| Compound | Case | Theory | Remark | Infrared intensity I_⊥ (per cell, field perpendicular to the surface plane) [km/mol] |
|---|---|---|---|---|
| otherwise H-covered Si(110) | band of the bend of H bonded to two Si (one mode per cell) at the reacting site after the step SiH3* → SiH* + H2(g) (at two bonded surface atoms (Ge-SiH3 and Ge-H)), 1.3 nm² cell | rev-vdW-DF2 | not checked against measurements; the product may have lower forms | 1.7 |
| amorphous SiO₂ slab bearing 4.1 OH per square nanometer of surface | band of the Si-I stretch of I bonded to Si (mixed with the skeletal bend at SiH2 bonded to I and O; one mode per cell) at the reacting site after the step O-H* + SiH2I2 → O-SiH2I* + HI, 1.5 nm² cell | r2SCAN+rVV10 | not checked against measurements; one small patch, and a learned potential made the glass; the product may have lower forms; less sure, as it couples to atoms that were held | 0.6 |